Calculated properties

## beta-Ga2O3 (010) (clean surface), surface Ga atom (bonded to H and 3 O; 0.1 Å above the adsorbate-free surface's top heavy atom) beside reacted GeH4 (split into GeH3 (on O) and H (on Ga)), surface coverage 0.73 nm⁻²
r²SCAN ΔSCF on r²SCAN+rVV10 geometries results
remark: its lab check passed, but had no case like this; the surface is metastable, as it has a lower form; its calibration, in a metal, may not carry over; other products may be lower
Ga 2p3/2 binding energy (referenced to the vacuum level of the adsorbate-free surface, calibrated to one measured line): 1123.06 eV